Compound, Symmetry, Case, Functional, Remark, Result
Sc2Ge2Te5, P-3m1, "neutral H_{i}, calculated in a cell of 36 atoms", LDA (VWN), -, cell spin magnetic moment 1 μB; largest single-site spin moment (m_max) 0.330 μB
Be4TeO7, F-43m, "neutral Te vacancy, 48-atom cell", DFT (PBEsol), doubtful, cell spin magnetic moment 6.001 μB
Ga2SeS, P6_3mc, "As_{S}, biaxial ε_∥ = -1.5% on (0001), doping level 1/8", PBE+D3(BJ), "doubtful: the moment doesn't fit the electron count, so bands are partly filled on this k-mesh", cell spin magnetic moment 0.556 μB; largest single-site spin moment (m_max) 0.064 μB
CdZnTe2, R3m, "neutral V_{Cd}, calculated in a cell of 28 atoms", r2SCAN meta-GGA, "doubtful: the moment doesn't fit the electron count, so bands are partly filled on this k-mesh", cell spin magnetic moment 0.754 μB; largest single-site spin moment (m_max) 0.088 μB
2H β-GaSe, -, "Cd_{Ga}, 1/16 substitution", HSE06 hybrid DFT, doubtful, cell spin magnetic moment 0.500 μB; largest single-site spin moment (m_max) 0.078 μB
HgSO4, -, "Al_{Hg} in a sheet, 1/4 substitution", MS2, -, cell spin magnetic moment 1 μB; largest single-site spin moment (m_max) 0.411 μB
ilmenite NiTiO3, R-3, "neutral V_{Ni}, calculated in a cell of 40 atoms", DFT (PBE), doubtful, cell spin magnetic moment 12 μB
ScAgP2S6, P-31c, "Ca substituting for Sc, 1 in 4", PBE+D3(BJ), doubtful, cell spin magnetic moment 0.967 μB
In2Ga9GeAs12, P3m1, intermediate defect pair, r2SCAN+D3(BJ), doubtful, cell spin magnetic moment 0.213 μB; largest single-site spin moment (m_max) 0.018 μB
HfSnSSe3, P3m1, "neutral Sn-on-Se antisite (site 2 of 3), 24-atom cell", PBE+D3(BJ), -, cell spin magnetic moment 0.090 μB; largest single-site spin moment (m_max) 0.007 μB
orthorhombic CrVO4, Cmcm, "Hf substituting for V, 25% Hf", DFT (PBE), -, cell spin magnetic moment 11 μB; largest single-site spin moment (m_max) 2.096 μB
rock-salt BaS, -, "Br_{S}, 1/16 substitution", TPSS, doubtful, cell spin magnetic moment 0.256 μB; largest single-site spin moment (m_max) 0.004 μB
Li4SrSe2Br2, P4/mmm, "Sb_{Se}, 1/8 substitution", DFT-LDA, -, cell spin magnetic moment 1 μB; largest single-site spin moment (m_max) 0.641 μB
Pb2ZrTiO6, Pmm2, "In_{Pb}, 1/6 substitution", r2SCAN+rVV10, -, cell spin magnetic moment 1 μB; largest single-site spin moment (m_max) 0.158 μB
K4ZnAs2, R-3m, "neutral K vacancy (9-fold site), 28-atom cell", DFT (PBE), -, cell spin magnetic moment 1 μB; largest single-site spin moment (m_max) 0.058 μB
calcite-type AlBO3, R-3c, "Si_{Al}, 1/8 substitution", r2SCAN meta-GGA, -, cell spin magnetic moment 1 μB; largest single-site spin moment (m_max) 0.298 μB
Ga2AlN3, P3m1, "neutral V_{Al} (site 2 of 2), calculated in a cell of 48 atoms", WC, doubtful, cell spin magnetic moment 2.985 μB
Al2SeS, P-6m2, "P_{Se}, 1/18 substitution", DFT-LDA, -, cell spin magnetic moment 0.964 μB; largest single-site spin moment (m_max) 0.119 μB
NaScCl4, Pbcn, "Se_{Cl} (next to 1 Sc), 1/16 substitution", DFT (PBE), -, cell spin magnetic moment 1 μB; largest single-site spin moment (m_max) 0.362 μB
Sn2GeSSe5, -, "In_{Sn} (next to 2 S and 4 Se) in a sheet, 16.7% In doping", DFT (PBE), "doubtful: the moment doesn't fit the electron count, so bands are partly filled on this k-mesh", cell spin magnetic moment 0.779 μB; largest single-site spin moment (m_max) 0.079 μB
CrO3, Ama2, "Cl_{O} (site 3 of 3), 1/24 substitution", LDA+U, -, cell spin magnetic moment 1 μB; largest single-site spin moment (m_max) 0.557 μB
w-AlN, -, "Sn_{Al}, 1/24 substitution", DFT (PBE), -, cell spin magnetic moment 0.926 μB; largest single-site spin moment (m_max) 0.138 μB
Li3CrO4, Pmn2_1, "F_{O} (site 2 of 3), 12.5% F doping", AM05, -, cell spin magnetic moment 3 μB; largest single-site spin moment (m_max) 1.687 μB
Li3Sb, Fm-3m, "neutral H_{i}, calculated in a cell of 32 atoms", DFT-LDA, doubtful, cell spin magnetic moment 0.002 μB; largest single-site spin moment (m_max) 0.001 μB